Simulation summary

Formula; Symmetry; System; Functional; Remark; Electron work function [eV]
CaLa2P; -; (11-20)-cut slab, ca. 8 Å thick, in the ordered crystal's own setting, outermost Ca sites occupied by Sr; GGA-PBEsol; -; 2.72
ZrTi2C3(110) slab; I4/mmm, tetragonal; 4.4 Å thick; BEEF-vdW; -; 3.59
CrRu2(001) slab; C2/m, monoclinic; 18.1 Å thick; r2SCAN meta-GGA; doubtful: the run may have ended in a false, metastable or unconverged electronic or spin state; 4.93
TaPtSe2Te2; Pm, monoclinic; 2D sheet, 1L; r2SCAN+D3(BJ); doubtful; 4.43
Ti6C2N(100) slab; P42/mnm, tetragonal; 7.4 Å thick; HSE06 hybrid DFT; -; 2.89
TaNb4Si3(101) slab; I4/mcm, tetragonal; 9.0 Å thick; HSEsol; -; 4.03
PdCuAl2(110) slab; Fm-3m, cubic; 12.7 Å thick; HSE06 hybrid DFT; -; 4.81
TiHg; -; (101)-cut slab, thickness ~14 Å, Pd replacing the outermost Hg atoms; GGA-PBEsol; doubtful; 4.24